Crystal  Symmetry  Case  Functional  Remark  Result
NbSe  P-6m2  -  DFT-r2SCAN  -  atomic volume 17.8 Å^3/atom
O<sub>3</sub>Sr<sub>2</sub>V  P-3m1  -  DFT-HSE06  not the ground state  theoretical E<sub>gap</sub> 2.14 eV
IrRhTaZn  I-4m2  -  PET-OMat-S (machine-learned potential)  -  E<sub>f</sub> -0.58 eV atom⁻¹
Cu<sub>5</sub>InPbPt<sub>5</sub>  Pmmm  superlattice with a 1 + 1 repeat  DFT-r2SCAN  -  DOS near E<sub>F</sub> (about ±0.4 eV) 0.310 states/eV per atom
LaYIr2As2  Pmm2  2 + 2 superlattice  MS0  -  atomic volume 20.9 Å^3/atom
HfNTi<sub>2</sub>  Cmc2<sub>1</sub>  -  DFT-PBEsol  -  DOS near E<sub>F</sub> (about ±0.4 eV) 0.787 states/eV per atom
Ag<sub>4</sub>BaPd<sub>2</sub>Sr  C2/m  superlattice with a 2 + 2 repeat  DFT-r2SCAN  -  atomic volume 23.2 Å^3/atom
AlGaIn₂Se₆  R3m  periodic 1/1 multilayer  DFT (LDA)  -  theoretical E<sub>gap</sub> 0.39 eV
CoPbSn  P4/mbm  superlattice with a 1 + 1 repeat  DFT-r2SCAN  -  theoretical E<sub>gap</sub> 0.00 eV
Al<sub>2</sub>NiSc  Cmcm  -  DFT-r2SCAN  -  E<sub>f</sub> -0.70 eV atom⁻¹
Bi<sub>2</sub>LuO<sub>8</sub>Y  P-1  superlattice with a 2 + 2 repeat  DFT-HSE06  doubtful: the cell may not be fully relaxed  mean distance to the closest neighbouring atom 2.062 Å; average distance from Lu to its 8 nearest neighbors 2.343 Å; average distance from Y to its 8 nearest neighbors 2.369 Å
AlMo<sub>2</sub>Nb  P4/mmm  -  mBEEF  -  theoretical E<sub>gap</sub> 0.00 eV